A substitutional bismuth impurity at the sulfur site in hexagonal WS2 (P63/mmc) (1/16 substitution) was studied in r2SCAN+D3(BJ), where its net spin moment of the cell equals 0.989 μB and its largest spin moment on one atom equals 0.144 μB. Within DFT-LDA, a neutral gallium vacancy defect (site 2 of 2) in monoclinic AlGaP2 (Cm) (32-atom simulation cell) is found to have a net spin moment of the cell of 1.085 μB and a largest spin moment on one atom of 0.153 μB. Within DFT-LDA, a neutral Ge vacancy in Co4GeSi3 (R3) (32-atom cell) (remark: doubtful: the moment doesn't fit the electron count, so bands are partly filled on this k-mesh) is found to have a net spin moment of the cell of 3.843 μB and a largest spin moment on one atom of 0.458 μB. Within vdW-DF-cx, a substitutional bismuth impurity at the selenium site (next to 3 Mo) in trigonal WMoS3Se (P3m1) (1/6 substitution) (remark: doubtful) is found to have a net spin moment of the cell of 0.230 μB and a largest spin moment on one atom of 0.050 μB. Within PBE+D3(BJ), a substitutional antimony impurity at the sulfur site (site 2 of 3) in monoclinic ZnCd5S5Se (P2) (1/10 substitution) (remark: doubtful) is found to have a net spin moment of the cell of 0.333 μB and a largest spin moment on one atom of 0.203 μB. Pb substituting for In (next to 1 S and 3 Se) in a sheet of In2SSe2 (12.5% Pb) was studied in vdW-DF-cx (remark: doubtful: the moment doesn't fit the electron count, so bands are partly filled on this k-mesh), where its net spin moment of the cell equals 0.517 μB and its largest spin moment on one atom equals 0.102 μB. A neutral manganese vacancy defect in rhombohedral MnSe (R-3m) (28-atom simulation cell) was studied in DFT (PBEsol) (remark: doubtful: the moment doesn't fit the electron count, so bands are partly filled on this k-mesh), where its net spin moment of the cell equals 4.181 μB and its largest spin moment on one atom equals 4.061 μB. N substituting for O in WO3 (Pm-3m) (4.17% N) was studied in DFT (r2SCAN), where its net spin moment of the cell equals 1 μB. Fe substituting for W in TaWSSe3 (P3m1) (1 in 4) was studied in hybrid DFT (HSE06), where its net spin moment of the cell equals 3.972 μB and its largest spin moment on one atom equals 3.557 μB. Within r2SCAN+rVV10, a neutral hydrogen vacancy defect in gamma-HMnO2 (P21/c) (32-atom simulation cell) is found to have a net spin moment of the cell of 1 μB and a largest spin moment on one atom of 3.234 μB. A substitutional oxygen impurity at the fluorine site (1-fold site) in tetragonal AlTlF4 (I4/mcm) (1/16 substitution) was studied in DFT (PBE) (remark: doubtful), where its net spin moment of the cell equals 1 μB. Within LAK, a neutral copper vacancy defect in monoclinic CrCuO2 (C2/m) (32-atom simulation cell) (remark: doubtful) is found to have a net spin moment of the cell of 0.301 μB and a largest spin moment on one atom of 2.820 μB. A neutral carbon vacancy defect (site 3 of 5) in monoclinic SnSi4C5 (Cm) (30-atom simulation cell) was studied in DFT (PBEsol) (remark: doubtful: the moment doesn't fit the electron count, so bands are partly filled on this k-mesh), where its net spin moment of the cell equals 1.079 μB and its largest spin moment on one atom equals 0.075 μB. A substitutional hafnium impurity at the scandium site (site 1 of 2) in rhombohedral AlInSc2O6 (R3) (1/8 substitution) was studied in DFT (PBEsol) (remark: doubtful), where its net spin moment of the cell equals 0.478 μB and its largest spin moment on one atom equals 0.155 μB. Within DFT (PBEsol), neutral interstitial rubidium in tetragonal RbH (I4/mmm) (biaxially strained by -2% in the (001) plane, cell of 32 atoms) (remark: doubtful) is found to have a net spin moment of the cell of 0.314 μB and a largest spin moment on one atom of 0.002 μB. A substitutional nitrogen impurity at the oxygen site (site 1 of 5) in monoclinic In2GeSiO7 (Cm) (1/21 substitution) was studied in DFT (PBEsol), where its net spin moment of the cell equals 1 μB and its largest spin moment on one atom equals 0.565 μB.